DFT results

bare Mo(110), surface Mo atom (bonded to 10 Mo, and to C and S of the adsorbate; 0.2 Å above the adsorbate-free surface's top heavy atom) beside reacted thiophene (rearranged), coverage 0.89 per nm²
functional: r²SCAN+rVV10
remark: other products may be lower
smallest bond length d(Mo–Mo): 2.70 angstrom
largest bonded Mo–Mo distance: 3.21 angstrom
d(Mo–C_ads): 2.19 angstrom
d(Mo–S_ads): 2.45 angstrom